DFT results

Compound; Symmetry; Theory; Remark; Conduction-band effective mass [m₀]
W2Mo2S7Se; P3m1; GFN1-xTB (tight binding); doubtful: it relaxed to a cell whose proportions differ from the given one's by over 8%; 0.84
Mg2GeZn2O5; R3m; r²SCAN; -; 0.84
CsPbIrH6; P3m1; LDA; -; 1.02
NiCuC4N4; Cmcm; r2SCAN+D3(BJ); doubtful; 1.66